Relaxed structures from a DFT study of the aqueous half-reaction [AsO3(C6H5O2)]²⁻ + 2 H⁺ + 2 e⁻ ⇌ [AsO(C6H4O2)(OH)]²⁻ + H2O; ligand, in any protonation state: catecholate

They can include metastable forms and fragments. Learned potentials proposed many of the starting structures.

A dissolved species (1 As, 6 C, 5 H and 4 O atoms, charge -2, singlet), relaxed in B3LYP-D4 in a continuum of water:
16
pbc="F F F"
As 1.477 0.899 -2.705
O 1.157 1.683 0.68
C 0.284 0.698 0.646
C -0.054 -0.041 1.81
C -0.968 -1.1 1.789
C -1.591 -1.47 0.593
C -1.286 -0.756 -0.575
C -0.386 0.314 -0.566
O -0.176 1.024 -1.721
H 0.435 0.243 2.748
H -1.189 -1.639 2.715
H -2.303 -2.298 0.563
H -1.76 -1.017 -1.527
O 2.357 2.088 -1.6
O 2.07 -0.603 -2.168
H 1.933 1.975 -0.682

A dissolved species (1 As, 6 C, 5 H and 4 O atoms, charge -2, singlet), relaxed in B3LYP-D4 in a continuum of water:
16
pbc="F F F"
As 1.469 0.446 -2.777
O 0.941 1.852 0.328
C 0.246 0.707 0.546
C 0.081 0.252 1.863
C -0.643 -0.912 2.145
C -1.213 -1.643 1.098
C -1.061 -1.196 -0.219
C -0.354 -0.02 -0.522
O -0.287 0.428 -1.798
H 0.539 0.832 2.669
H -0.753 -1.245 3.18
H -1.776 -2.558 1.302
H -1.508 -1.749 -1.049
O 2.091 1.841 -1.914
O 0.839 1.098 -4.234
H 1.389 1.866 -0.619

A dissolved species (1 As, 6 C, 5 H and 4 O atoms, charge -2, singlet), relaxed in B3LYP-D4 in a continuum of water:
16
pbc="F F F"
As -1.455 2.66 -0.29
O 0.731 0.488 -1.938
C 0.519 -0.214 -0.843
C 0.638 -1.628 -0.821
C 0.406 -2.383 0.333
C 0.043 -1.753 1.528
C -0.08 -0.356 1.544
C 0.16 0.412 0.401
O 0.083 1.782 0.476
H 0.92 -2.125 -1.755
H 0.508 -3.472 0.294
H -0.146 -2.334 2.434
H -0.358 0.167 2.464
O -1.108 4.245 0.204
O -0.719 2.672 -1.99
H -0.142 1.838 -2.039

A dissolved species with 12 outer waters (1 As, 6 C, 29 H and 16 O atoms, charge -2, singlet), relaxed in B3LYP-D4 in a continuum of water:
52
pbc="F F F"
As -0.003 0.141 -2.421
O -0.933 0.734 0.926
C -1.711 -0.319 0.693
C -2.154 -1.154 1.744
C -2.935 -2.29 1.505
C -3.307 -2.629 0.201
C -2.887 -1.814 -0.858
C -2.109 -0.678 -0.629
O -1.753 0.117 -1.696
H -1.862 -0.889 2.764
H -3.25 -2.913 2.347
H -3.915 -3.515 0.004
H -3.161 -2.052 -1.889
O 0.704 1.141 -1.034
O 0.517 -1.437 -1.964
H 0.113 0.993 -0.216
O -0.806 4.419 2.87
H -1.197 4.045 2.038
H -0.809 5.379 2.739
O 0.572 -2.612 0.42
H 0.504 -2.139 -0.46
H -0.247 -2.377 0.885
O 0.329 3.816 -1.25
H -0.057 4.003 -2.119
H 0.516 2.84 -1.26
O -3.271 2.429 -1.673
H -2.869 2.837 -0.877
H -2.75 1.601 -1.771
O 3.297 0.423 -0.508
H 2.376 0.74 -0.687
H 3.415 -0.299 -1.162
O 3.13 -1.833 -2.185
H 3.379 -1.907 -3.118
H 2.134 -1.706 -2.17
O 2.653 -1.274 1.59
H 1.885 -1.761 1.196
H 2.914 -0.631 0.887
O -0.675 -3.506 -3.184
H -0.236 -2.725 -2.747
H 0.04 -3.958 -3.654
O 1.732 3.192 2.604
H 1.486 2.242 2.7
H 0.882 3.67 2.713
O -1.717 3.264 0.573
H -1.484 2.305 0.73
H -1.019 3.566 -0.055
O 0.896 0.555 2.858
H 1.553 -0.08 2.496
H 0.176 0.586 2.167
O 4.231 -3.157 0.03
H 3.804 -2.604 0.714
H 3.881 -2.779 -0.806
